Computed values

With r2SCAN+rVV10, we obtain for an unsupported 5-cation-layer (111) slab cleaved from ferroelectric o-ZrO₂ (Pca21) (polar axis c, with 3 NH3 taken up on each face per 46 Å² cell) (remark: not checked against measurements) an E_rel of the parent crystal (reference: bulk monoclinic P21/c) of 34.8 meV per cation. With LDA on r2SCAN+rVV10 geometries, we obtain for the 3-cation-layer unsupported (100) slab of polar Pmn2_1 HfO₂ (indexed on a 3.4 × 5.1 × 3.8 Å cell, bare) (remark: not checked against measurements) an E_rel of the parent crystal (reference: bulk monoclinic P21/c) of 101.0 meV per cation. With LDA on r2SCAN+rVV10 geometries, we obtain for a freestanding (011)-oriented nonpolar Pbcn Hf₀.₅Zr₀.₅O₂ thin film with a thickness of 3 cation layers (indexed on a 4.9 × 5.7 × 5.2 Å cell, Hf and Zr in alternate planes, bare) (remark: not checked against measurements) an E_rel of the parent crystal (reference: bulk monoclinic P21/c) of 194.4 meV per cation.